IGZO (No. 10), substitutional Al impurity at the Ga site next to the O vacancy (AlGa–VO), Ga and Zn ordered in rows, charge +2, on the O site with 1 Ga at 1.94 Å and 3 In at 2.21 to 2.23 Å, atom: O with 1 Al at 1.73 Å and 2 Zn at 1.99 Å, 1.7 Å from the defect / r²SCAN ΔSCF (remark: such values missed their lab check) / O 1s XPS chemical shift vs. the equivalent site in the defect-free crystal 0.40 eV / O 1s binding energy minus its site-averaged value in the defect-free lattice 0.48 eV / initial-state O 1s binding-energy shift with respect to the corresponding site in the pristine crystal 0.25 eV / screening contribution to the O 1s binding-energy shift with respect to the corresponding site in the pristine crystal 0.15 eV